Li2CrHfS4 (P2/m)
functional: r2SCAN
states at Fermi level with spin-orbit coupling: 0.29 per eV per atom
cohesive energy with spin-orbit coupling: 4.54 eV/atom